First-principles data

compound & case & method & Rh-P distance [Å] \\
\hline
gaseous Rh(PMe3) & name: (trimethylphosphine)rhodium & ωB97X-D3(BJ) & 2.160 \\